AlPO4 [P2_1], -2.4% biaxial strain in the (001) plane
functional: optB88-vdW
calculated lowest direct band-gap energy E_dir: 5.526 eV

half-Heusler ScAuSn [F-43m], at 8 GPa
functional: HSE06 hybrid DFT
calculated lowest direct band-gap energy E_dir: 1.931 eV

KBaAs [F-43m]
functional: HSE06 hybrid DFT
calculated lowest direct band-gap energy E_dir: 1.981 eV

AgAuCuTaTe4 [P222]
functional: HISS
calculated lowest direct band-gap energy E_dir: 2.324 eV
mh* (harmonic average over directions): 0.449 m0

BiSbV2O8 [P2], +1.5% biaxial strain in the (100) plane
functional: revTPSS
calculated lowest direct band-gap energy E_dir: 2.532 eV

zinc-blende BeSe [F-43m], +2.25% shear strain between [001] and [110]
functional: HSE06 hybrid DFT
calculated lowest direct band-gap energy E_dir: 5.233 eV
experimental value: unstrained BeSe (zincblende, F-43m): smallest direct gap 5.5 eV (direct gap at zone centre)

HfTa2WO10 [P4mm], +5.4% shear strain between [110] and [001]
functional: r2SCAN+SOC
calculated lowest direct band-gap energy E_dir: 2.344 eV

GeS2 [Fdd2], -1.6% uniaxial strain along [010]
functional: HSE12s
calculated lowest direct band-gap energy E_dir: 3.686 eV
elastic strain energy: 1.305 meV/atom
uniaxial normal stress (compression negative): -0.909 GPa

SrO3 [Aea2], at 5 GPa
functional: DFT (PBEsol)
calculated lowest direct band-gap energy E_dir: 2.319 eV

ScInO3 [R-3]
functional: HSE06 hybrid DFT
calculated lowest direct band-gap energy E_dir: 5.087 eV

HgZn2S3 [Imm2]
functional: r2SCAN meta-GGA
calculated lowest direct band-gap energy E_dir: 1.386 eV

MgZn5Te6 [P3m1], +0.8% biaxial strain in the (10-10) plane
functional: HSE06 hybrid DFT
calculated lowest direct band-gap energy E_dir: 2.169 eV